1. InGaZnO₄ in the amorphous phase, 24 Ga atoms, pristine, quenched model 4: LAK on r2SCAN geometries (remark: such values missed their lab check; a learned potential made the glass) mean size of the quadrupole coupling C_Q of ⁷¹Ga (over all) 16.1 MHz, mean size of the quadrupole coupling C_Q of ⁷¹Ga (over the 17 bonded to 4 O) 17.7 MHz, mean size of the quadrupole coupling C_Q of ⁷¹Ga (over the 5 bonded to 5 O) 13.3 MHz